{"formula": "an isolated pair of neutral Mn and Ru atoms", "case": "lowest electronic state found, head-on collision, by centre-of-mass energy", "xc": "scalar-relativistic MP2", "remark": "not checked against measurements; less sure, as one determinant describes the pair poorly", "r_min at 1000 eV [Å]": 0.598}
{"formula": "scandium–ruthenium neutral-atom pair in isolation", "case": "lowest electronic state found, head-on collision, by centre-of-mass energy", "xc": "scalar-relativistic PBE0", "remark": "not checked against measurements", "r_min at 1 eV [Å]": 1.530, "r_min at 3 eV [Å]": 1.481, "r_min at 10 eV [Å]": 1.373, "r_min at 30 eV [Å]": 1.218, "r_min at 100 eV [Å]": 1.002, "r_min at 300 eV [Å]": 0.799}
{"formula": "an isolated pair of neutral Te atoms", "case": "lowest electronic state found, head-on collision, by centre-of-mass energy", "xc": "scalar-relativistic ωB97M-V", "remark": "not checked against measurements", "r_min at 1000 eV [Å]": 0.744, "r_min at 3000 eV [Å]": 0.534}
{"formula": "lanthanum–tantalum neutral-atom pair in isolation", "case": "lowest electronic state found, head-on collision, by centre-of-mass energy", "xc": "scalar-relativistic ωB97M-V", "remark": "not checked against measurements", "r_min at 1000 eV [Å]": 0.754, "r_min at 3000 eV [Å]": 0.557}
{"formula": "magnesium–indium neutral-atom pair in isolation", "case": "lowest electronic state found, head-on collision, by centre-of-mass energy", "xc": "scalar-relativistic CCSD(T)", "remark": "not checked against measurements", "r_min at 1 eV [Å]": 2.244, "r_min at 3 eV [Å]": 1.986, "r_min at 10 eV [Å]": 1.621, "r_min at 30 eV [Å]": 1.298, "r_min at 100 eV [Å]": 1.008, "r_min at 300 eV [Å]": 0.765}
{"formula": "boron–rhenium neutral-atom pair in isolation", "case": "lowest electronic state found, head-on collision, by centre-of-mass energy", "xc": "scalar-relativistic CCSD(T)", "remark": "not checked against measurements", "r_min at 1000 eV [Å]": 0.4169, "r_min at 3000 eV [Å]": 0.2723}
{"formula": "lithium–platinum neutral-atom pair in isolation", "case": "lowest electronic state found, head-on collision, by centre-of-mass energy", "xc": "scalar-relativistic r2SCAN", "remark": "not checked against measurements; lacks spin-orbit coupling, which matters here", "r_min at 1 eV [Å]": 1.507, "r_min at 3 eV [Å]": 1.389, "r_min at 10 eV [Å]": 1.189, "r_min at 30 eV [Å]": 0.977, "r_min at 100 eV [Å]": 0.741}
{"formula": "calcium–chromium neutral-atom pair in isolation", "case": "lowest electronic state found, head-on collision, by centre-of-mass energy", "xc": "scalar-relativistic CCSD(T)", "remark": "not checked against measurements", "r_min at 1 eV [Å]": 2.238, "r_min at 3 eV [Å]": 1.947, "r_min at 10 eV [Å]": 1.482, "r_min at 30 eV [Å]": 1.206, "r_min at 100 eV [Å]": 0.924, "r_min at 300 eV [Å]": 0.699}